DFT results

Formula; System; Method; Remark; ⁶³Cu NQCC (eQV_zz/h) [MHz]
B4 ZnO; complex of Zn-site Cu and a Zn-site vacancy (Cu_Zn–V_Zn), charge -2, spin 1/2, about Cs symmetry, nucleus: Cu with 4 O at 1.82 to 2.08 Å, part of the defect and with the most spin; r2SCAN on HSE06 geometries; not checked against measurements; -77.5